First-principles data

Task: estimate the r2SCAN result for CaY15O24 (C2).
Answer: elastic stiffness constant C11 232 GPa, elastic stiffness constant C12 112 GPa, elastic stiffness constant C13 89.5 GPa, elastic stiffness constant C22 206 GPa, elastic stiffness constant C23 111 GPa and elastic stiffness constant C33 223 GPa